First-principles data

Cr4SiSe8 [F-43m]; r2SCAN+U; maximum local magnetic moment: 3.03 Bohr magnetons; μ0M: 0.00 T; energetic preference for ferromagnetism over the lowest-lying alternative ordering: -7 meV per magnetic atom